Simulation summary

formula	symmetry	method	remark	bulk-to-shear modulus ratio	longitudinal speed of sound [km s⁻¹]	transverse acoustic velocity [km s⁻¹]	mean sound velocity v_m [km s⁻¹]	Debye temperature (Θ_D) [K]	κ_L,min [W/m·K]
CrI3	R-3	r²SCAN+U+rVV10	-	1.55	2.48	1.46	1.62	148	0.28
La8CuZn2	C2/m	r2SCAN	metallic, and in good metals electrons carry most of the heat	2.64	2.84	1.43	1.60	153	0.33